{"formula": "C16H14Br2N2O2", "sg": "P21/c", "xc": "r²SCAN+rVV10", "Bader partial charge averaged over C sites [e]": 0.22, "Bader partial charge averaged over H sites [e]": 0.13, "Bader partial charge averaged over O sites [e]": -1.26, "Bader partial charge averaged over N sites [e]": -1.35, "Bader partial charge averaged over Br sites [e]": -0.09}
{"formula": "NiHf2N2", "sg": "I4/mmm", "xc": "r2SCAN meta-GGA", "Bader partial charge averaged over Ni sites [e]": -0.44, "Bader partial charge averaged over Hf sites [e]": 2.04, "Bader partial charge averaged over N sites [e]": -1.81}
{"formula": "Ni6GeSb", "sg": "Pmm2", "xc": "r2SCAN meta-GGA", "Bader partial charge averaged over Ni sites [e]": -0.08, "Bader partial charge averaged over Ge sites [e]": 0.13, "Bader partial charge averaged over Sb sites [e]": 0.33}
{"formula": "Na2In2GeSe6", "sg": "Cc", "xc": "r²SCAN+rVV10", "Bader partial charge averaged over Na sites [e]": 0.86, "Bader partial charge averaged over In sites [e]": 1.16, "Bader partial charge averaged over Ge sites [e]": 1.04, "Bader partial charge averaged over Se sites [e]": -0.85}